When a pair of Mn atoms, each substituting for Cu, in cubic Cu [Fm-3m] (108 sites, pair separation 4.39 Å, site-to-site distance 4.37 Å, 2 host atoms adjacent to both, ferromagnetic (parallel) spins) is calculated with RPBE on rescaled r²SCAN geometries (remark: the same calculation in r2SCAN missed its lab check on indium's pairs in Cu and Ag), the binding energy of the complex (positive if association is favoured) is 0.036 eV. We ran r2SCAN on the Al-P pair (Al on Mo's site and P on Mo's site) in Mo [Im-3m] (108-site supercell, 5.22 Å apart, on lattice sites 5.23 Å apart, sharing no host neighbours) (remark: this method missed its lab check on indium's pairs in Cu and Ag; may not be converged with the k-mesh) and found that its binding energy of the complex (positive if association is favoured) is 0.027 eV. We ran RPBE on rescaled r²SCAN geometries on a pair of Mn atoms, each substituting for Cu, in tetragonal intermetallic CuAl2 [I4/mcm] (θ-phase, 96 lattice sites per supercell, pair distance 4.31 Å on sites nominally 4.24 Å apart, sharing 2 host neighbours, AFM-coupled moments) (remark: not checked against measurements; the functionals find different magnetic states) and found that its binding energy of the complex (positive if association is favoured) is -0.057 eV. When the F-N complex (off-center substitutional F at the Ru site, interstitial N) in hexagonal Ru [P63/mmc] (supercell of 96 sites, d(F–N) = 3.54 Å, no host neighbors in common, CN(F–Ru) = 3, CN(N–Ru) = 6) is calculated with r2SCAN (remark: not checked against measurements; may include binding to the vacancy beside F; the interaction reaches far, so further shells and periodic images may matter), the binding energy of the complex (positive if association is favoured) is 0.390 eV. We ran r2SCAN on the H-N interstitial pair in cubic Nb [Im-3m] (108-site supercell, H–N distance 2.17 Å, 3 shared host neighbors, H coordinated by 4 Nb and N by 6 Nb) (remark: not checked against measurements; the interaction reaches far, so further shells and periodic images may matter) and found that its binding energy of the complex (positive if association is favoured) is -0.445 eV. When interstitial H paired with Ti substituting for Al in cubic intermetallic RuAl [Pm-3m] (CsCl prototype, 108 atoms in the defect-free supercell) is calculated with r2SCAN (remark: not checked against measurements), the E_b of the most stable configuration found (E_b > 0 for attraction) is 0.149 eV. When the F-O pair (F off-centre on a vacant Si site and O off-centre on a vacant Ni site) in orthorhombic nickel silicide NiSi [Pnma] (MnP prototype, 96 atoms in the defect-free supercell) is calculated with PBEsol on rescaled r²SCAN geometries (remark: not checked against measurements; may include binding to the vacancies beside the guests; the two sharing one site, which wasn't tried, may be lower; the interaction reaches far, so further shells and periodic images may matter), the E_b of the most stable configuration found (E_b > 0 for attraction) is 0.963 eV.